Simulation summary

Formula & Method & Remark & pK_a at 25 °C & Δ_rG⦵(25 °C) [kJ/mol] \\
\hline
aqueous equilibrium [LaF4(H2O)3]⁻ ⇌ [LaF4(OH)]²⁻ + 2 H2O + H⁺ & ωB97M-V/SMD//B3LYP-D4 with no outer waters and a literature proton hydration energy & this method missed its lab check; the method's mean absolute error on like measurements is 4.1 log units & 13.7 & 78.1 \\
the aqueous equilibrium [Y(OH)2(H2O)5]⁺ ⇌ [Y(OH)3(H2O)4] + H⁺ & ωB97M-V/SMD//B3LYP-D4 with no outer waters and a literature proton hydration energy & this method missed its lab check; the method's mean absolute error on like measurements is 4.1 log units & 11.9 & 67.9 \\